Calculated properties

| Formula | Case | Method | Remark | E_TS relative to the separated reactants [eV] | Reaction barrier from the adsorbed state [eV] |
|---|---|---|---|---|---|
| amorphous SiO2 with 4.1×10¹⁴ OH/cm² | reaction [C6H4N3]* + HfCl4 → Cl* + [C6H4N3]HfCl3 at a full inhibitor layer of benzotriazole (bound by benzotriazole + OH* → C6H4N3* + H2O; 2.1 per nm²), supercell area of 1.45 nm² | rev-vdW-DF2//r²SCAN+rVV10 | not checked against measurements; an unconfirmed saddle; one patch of a glass that a learned potential made; the slab has a lower form | 0.63 | 1.54 |